crystal & case & method & remark & 0 K thermochemical limit for the reaction [eV] \\
\hline
dissociative electron ionisation of isolated ZrCl₂(NH₂)₂ (products: ZrCl₂(NH₂), NH₂⁺, 2 e⁻) & - & ωB97M-V//ωB97X-D3(BJ) & not checked against measurements & 15.33 \\
gas-phase dissociative electron attachment e⁻ + SiMe3(tBu) → SiMe2(tBu) + CH3⁻ & - & PBE0-D3(BJ)//ωB97X-D3(BJ) & not checked against measurements & 3.85 \\
dissociative electron ionisation of an isolated HCOCl molecule into HCO⁺, atomic chlorine and 2 outgoing electrons & - & ωB97M-V//ωB97X-D3(BJ) & not checked against measurements & 11.74 \\
electron-induced fragmentation of gas-phase ReS into S⁺, a neutral rhenium atom and 2 outgoing electrons & - & r²SCAN-D4//ωB97X-D3(BJ) & not checked against measurements; a ground state's spin is unsure & 14.90 \\
gas-phase dissociative ionization e⁻ + IrCp(CNMe) → IrCp + CNMe⁺ + 2 e⁻ & CNMe: methyl isocyanide & B2GP-PLYP-D3(BJ)//ωB97X-D3(BJ) & not checked against measurements; a ground state's spin is unsure & 14.37 \\
electron-induced fragmentation of gas-phase CrS into S⁺, a neutral chromium atom and 2 outgoing electrons & - & CCSD(T)//ωB97X-D3(BJ) & not checked against measurements & 13.41 \\
the gas-phase dissociative ionization e⁻ + SnCl3(NH2) → SnCl3⁺ + NH2 + 2 e⁻ & - & CCSD(T)//ωB97X-D3(BJ) & not checked against measurements & 11.75 \\
dissociative electron ionisation of an isolated CuClBr molecule into CuBr⁺, atomic chlorine and 2 outgoing electrons & - & B2GP-PLYP-D3(BJ)//ωB97X-D3(BJ) & not checked against measurements; the double hybrid and the other functionals disagree & 11.34 \\
gas-phase dissociative ionization e⁻ + Mo(EtCp)2 → Mo(EtCp)⁺ (rearranged) + EtCp + 2 e⁻ & - & PBE0-D3(BJ)//ωB97X-D3(BJ) & not checked against measurements & 10.94 \\
the gas-phase dissociative ionization e⁻ + InH(NH2)2 → In(NH2)2⁺ + H + 2 e⁻ & - & B2GP-PLYP-D3(BJ)//ωB97X-D3(BJ) & not checked against measurements & 9.59 \\
gas-phase dissociative electron attachment e⁻ + V(NMe2) → V + NMe2⁻ & - & PBE0-D3(BJ)//ωB97X-D3(BJ) & not checked against measurements; a ground state's spin is unsure & 2.90 \\
dissociative electron capture by gaseous MoH(CO)₃ to give Mo(CO)₃⁻ and atomic hydrogen & - & ωB97M-V//ωB97X-D3(BJ) & not checked against measurements; unsure, as CCSD(T) disagrees & 0.78 \\
gas-phase dissociative electron attachment e⁻ + SnH(OMe)2 → Sn(OMe)2⁻ + H & - & B2GP-PLYP-D3(BJ)//ωB97X-D3(BJ) & not checked against measurements & 0.15 \\
the gas-phase ion-pair formation e⁻ + Rh(EtCp)2 → Rh(EtCp)⁺ + EtCp⁻ + e⁻ & - & ωB97M-V//ωB97X-D3(BJ) & not checked against measurements & 8.39 \\
electron-induced heterolytic cleavage SiCl₂(NH₂) → SiCl(NH₂)⁺ + Cl⁻ in the gas phase & - & ωB97M-V//ωB97X-D3(BJ) & not checked against measurements & 8.01 \\
the gas-phase ion-pair formation e⁻ + RuOF3 → RuOF2⁺ + F⁻ + e⁻ & - & PBE0-D3(BJ)//ωB97X-D3(BJ) & not checked against measurements; a ground state's spin is unsure & 10.35 \\